First-principles data

θ-aluminium oxide, Si incorporated on the Al sublattice, Al site, CN = 4 (O), d_avg = 1.77 Å, M = 1 μB (q = 0), 0 μB (q = -1); HISS (remark: one charge is never the lowest (negative U); a lower electronic state was found; such values missed their lab check); FWHM at 0 K of the luminescence from hole capture by a centre of charge -1 0.94 eV
aminated monoclinic HfO2(001), with 3.8 bridging NH2 and 3.8 bridging OH per nm², after adding 3.8 HF per nm², one impact of a neutral 50 eV Ar atom, 0° incidence, line of flight 0.12 Å from F located 0.3 Å above the top and 1.94 Å from Hf located 0.8 Å under the top, surface temperature 0 K; r2SCAN molecular dynamics (remark: one trajectory, not a mean); maximum depth d_max of Ar below the topmost host atom (negative above it) -0.12 angstrom; minimum projectile–F distance along the trajectory 1.32 angstrom; minimum projectile–H distance along the trajectory 2.18 angstrom; minimum projectile–Hf distance along the trajectory 2.13 angstrom; minimum projectile–N distance along the trajectory 3.07 angstrom; minimum projectile–O distance along the trajectory 2.38 angstrom
reaction SiCH3* → CH3* + Si* on Sc/Si-terminated ScSi(010) (axes c < a < b); r2SCAN+rVV10//rev-vdW-DF2 (remark: not checked against measurements); reaction energy for separately adsorbed reactants and products -0.42 eV
homogeneous gas-phase protolytic reaction between GeCl4 and CH3CH2OH producing GeCl3OCH2CH3 and HCl; PBE0-D3(BJ)//ωB97X-D3(BJ) (remark: the same calculation in ωB97M-V missed its lab check on activation energies); 298 K activation enthalpy for the singlet channel measured from the separated-reactant asymptote 56.3 kJ/mol
wurtzite AlN (space group P63mc), Y on Al's site next to Y on Al's site, charge -1, spin 1/2, about Cs symmetry, nucleus: Y with 5 N at 2.15 to 3.03 Å, part of the defect and with the most spin, mean of 2 alike; HSE06 hybrid DFT (remark: hardly checked against measurements for such a metal; the orbital term is left out, and may be large; the isotropic part lacks core polarization); ⁸⁹Y HFC principal value (smallest in magnitude) -36.8 MHz; intermediate-magnitude principal value of the ⁸⁹Y hyperfine tensor -38.9 MHz; ⁸⁹Y principal hyperfine coupling constant (largest in magnitude) -71.0 MHz
amorphous In2O3, O atom (bonded to 3 In; 3.62 Å from the defect) at an O vacancy holding one H (charge +1; as H on metal; the missing O was bonded to 4 In; nearest metals In at 2.3 Å, In at 2.4 Å, In at 2.5 Å, In at 2.6 Å and In at 3.5 Å); HSE06 on r2SCAN geometries (remark: such values missed their lab check; a learned potential made the glass); ¹⁷O quadrupole coupling constant (C_Q) 5.85 MHz
reaction RuO(PhEt)* → Ru(PhEt)* + O* on Ru(10-15), PhEt: ethylbenzene; harmonic transition-state theory on RPBE//rev-vdW-DF2 (remark: an adsorbate's ring lies on the surface, and has nearly left its metal; the barrier may be too low, as DFT didn't follow the whole path); log10(k_rev/s⁻¹) at 300 °C, per site at unit coverages 4.5
bare Co(0001) slab, O atom (bonded to H and C) of intact adsorbed EtCOOH, adsorbed at a surface density of 1.19 × 10¹⁴ per cm²; r2SCAN on r2SCAN+rVV10 geometries; atoms-in-molecules (AIM) charge on O in the ground state -1.23 e; atoms-in-molecules (AIM) charge on O with the core vacancy present and its charge counted -0.80 e; extra electrons in the adsorbate's Bader volumes with the core hole relative to the ground state (overestimate of charge transfer) 0.79
Ti(0001) with 3.4 I per nm² on its terrace, etch step *TiI + *I → TiI2(g) (the Ti is an adatom, and takes I from the terrace), 1.19 nm² cell; r2SCAN+rVV10 (remark: r2SCAN+rVV10's magnetism here may be an artefact; the open-shell product is less sure); ZPE correction to the reaction energy toward the non-interacting products -0.03 eV
GaN (wurtzite), Gd content 33.3% of cation sites, ε = 0% (biaxial), (0001) film, Ga32Gd16N48 SQS supercell, collective wurtzite-to-wurtzite inversion via the layered-hexagonal geometry; r2SCAN+rVV10 (remark: 4f levels left out); volume per cation at the transition state 26.74 Å^3; axial ratio c/a at the transition state 1.565; calculated band gap Eg (at the transition state) 1.61 eV
Si0.5Ge0.5(100)(2×1) with one H per dimer atom, etch step H(g) → H (on its neighbour Si), with the surface's Ge-Si parted (the first reaction of H• near the Ge-Si back bond of (*Si)2(*SiH)GeH), near the site: one Si atom starts bonded to Si at 2.35, Ge at 2.38, Ge at 2.40, Ge at 2.41 Å, 1.22 nm² cell; rev-vdW-DF2//r2SCAN+rVV10 (remark: not checked against measurements; one random arrangement of the alloy); ΔE from the separated reactants to the product -1.34 eV
bilayer model 2 of a-SiO2 on top of a-InGaZnO4, Ga atom (bonded to 4 O at 1.80 to 1.89 Å; 3.4 Å from the defect's centre; 3.4 Å into the amorphous InGaZnO4 from the interface) at an O vacancy with added F (charge +1; 4.0 Å into the amorphous InGaZnO4 from the interface) in a stack; r2SCAN ΔSCF on HSE06 geometries (remark: atoms' shifts narrowly missed their lab check; one small model of the interface; includes a wider rearrangement of the stack; atoms move off their sites); EB − ⟨EB⟩ for Ga 2p (average taken inside the amorphous InGaZnO4 without the defect) 0.15 eV
otherwise uncovered (11-20) surface of GaN, reaction H2O(g) + C2H5* → OH* + C2H6(g) (exchange with a surface group; the molecule's H atom bonds to the surface group's C atom, and the rest of the molecule stays on the surface) at a surface Ga atom, H on an adjacent N, 1.14 nm² surface cell; RPBE//r2SCAN+rVV10 (remark: not checked against measurements); adsorption energy of the reactant before it reacts (negative values mean binding) -0.95 eV; overall reaction energy, from separated reactants to separated products -0.38 eV; energy of the separated products relative to the separated reactants, at the best site found -1.06 eV; reaction energy from separated reactants to adsorbed products, before desorption -0.20 eV; energy cost of desorbing the gaseous product from the surface -0.18 eV
reaction Pt(CH2CHCH2)2(g) → Pt(s) + 2 CH2CCH2(g) + H2(g); RPBE//rev-vdW-DF2 (remark: this method missed its lab check, putting depositions too far uphill); ΔE_rxn (electronic) 1.91 eV; Gibbs free energy of reaction at 200 °C and 1 bar partial pressure of each gas 0.09 eV; Gibbs free energy of reaction at 300 °C and 1 bar partial pressure of each gas -0.22 eV; Gibbs free energy of reaction at 400 °C and 1 bar partial pressure of each gas -0.53 eV
amorphous In-Ga-Zn oxide (In:Ga:Zn = 1:1:2), O atom (bonded to 2 In and 2 Zn; 3.20 Å from the defect) at an O vacancy holding one H (charge -1; as H on metal; the missing O was bonded to 2 In and 2 Zn; nearest metals Zn at 1.7 Å, Zn at 2.0 Å, In at 2.1 Å, In at 2.1 Å and In at 3.1 Å); LAK on r2SCAN geometries (remark: such values missed their lab check; a learned potential made the glass; it may ionize in a larger cell; metals trap two of the electrons, and in HSE06 such forms are almost never as stable as charge +1; the sign means little, as η is near 1); ¹⁷O quadrupole coupling constant (C_Q) 1.84 MHz
Al vacancy near the interface of Si3N4 on polar Al0.25Ga0.75N surfaces, depth 5.8 Å into Al0.25Ga0.75N from interface 1 (metal-face Al0.25Ga0.75N(0001)/Si3N4 interface), bonded to 4 N; r2SCAN meta-GGA (remark: one site in one model; the defect moves or rebonds away from this site; a broken-symmetry spin state; the same calculation in HSE06 missed its lab check); spacing of the (q/q−1) and (q+1/q) charge transition levels, U_eff = ε(q/q−1) − ε(q+1/q), at q = +2 -0.03 eV; spacing of the (q/q−1) and (q+1/q) charge transition levels, U_eff = ε(q/q−1) − ε(q+1/q), at q = +1 -1.14 eV
B at a subsurface interstitial site of the C54-phase TiSi2(131) surface terminated by both Si and Ti, lattice constants a < b < c, 1.4 B per nm², energetically preferred site up to 2.15 Å deep; rev-vdW-DF2; height of the boron atom over the uppermost atoms of the pristine surface -1.01 angstrom; shortest B–Si distance 2.07 angstrom; shortest B–Ti distance 2.40 angstrom; partial charge on B from Bader analysis -1.57 e
trimolybdenum silicide (space group Pm-3n, No. 223), Cr3Si prototype, fully relaxed shear in the (001)[010] slip system; r2SCAN meta-GGA (remark: past the first instability in r2SCAN); relative change in shear-plane spacing at 31.5% shear strain 4.6 %; relative change in shear-plane spacing at 35% shear strain 5.6 %; relative change in shear-plane spacing at 38.5% shear strain 6.7 %; relative change in shear-plane spacing at 42% shear strain 7.9 %
ScF3(100) at its fivefold site, reaction Sc* + 3 F* + PEt3(g) → Sc vacancy + ScF3(PEt3)(g) at a top Sc atom (originally bonded to 5 F), 1.62 nm² cell; HSE06-D3(BJ)//r2SCAN+rVV10 (remark: not checked against measurements; includes a rearrangement of the surface; the vacancy's form may be peculiar to r2SCAN+rVV10); overall reaction energy, normalized per atom removed 4.32 eV
hafnon (hafnium orthosilicate), complex formed by B incorporated on the Si sublattice and Si on the Hf site, charge -1, Cs symmetry, local vibrational mode: the 3rd highest of 3, in a phonon gap; RPBE at r2SCAN's lattice (remark: its lab check passed, but had no case like this); harmonic mode frequency ω (96-site supercell, Brillouin zone sampled at one point) 785 1/cm
Al(CH3)2Cl2* → Al(CH3)2Cl* + Cl* on D0₂₃-ZrAl3(110), Al-terminated; rev-vdW-DF2 (remark: this method missed its lab check); forward activation barrier from the adsorbed reactant 0.47 eV
amorphous ternary oxide containing indium and gallium in a mole ratio of 2 to 1, In atom (bonded to 5 O; 3.48 Å from the defect) at an O vacancy holding one H (charge -1; as H on metal; the missing O was bonded to 2 In and 1 Ga; nearest metals In at 1.6 Å, Ga at 1.8 Å, In at 2.2 Å, In at 3.5 Å and In at 3.5 Å); r2SCAN meta-GGA (remark: such values missed their lab check, which had only other elements; a learned potential made the glass; it may ionize in a larger cell; metals trap two of the electrons, and in HSE06 such forms are almost never as stable as charge +1); ¹¹⁵In nuclear quadrupole coupling constant (C_Q) -233 MHz; quadrupolar asymmetry 0.08
amorphous ternary oxide containing gallium and zinc in a mole ratio of 1 to 1, Ga atom (bonded to 4 O; 3.56 Å from the defect) at an O vacancy (charge 0; the missing O was bonded to 2 Ga and 1 Zn; nearest metals Ga at 1.4 Å, Zn at 1.9 Å, Ga at 2.0 Å, Ga at 3.3 Å and Ga at 3.4 Å); LAK on r2SCAN geometries (remark: such values missed their lab check; a learned potential made the glass; the sign means little, as η is near 1); ⁷¹Ga quadrupole coupling constant (C_Q) 14.4 MHz
hexagonal La2O3, clean (0001) surface, etch step CH3F(g) → CH3 (on 1 O) + F (on 3 La), with the surface's La-O formed (CH3F breaking its C-F bond), simulation cell of 1.20 nm²; r2SCAN+rVV10 (remark: charges from the smooth valence density); total Bader charge of the gas-derived atoms at the transition state -0.26 e; net Bader charge on the atoms originating from the gas, with the products adsorbed -0.29 e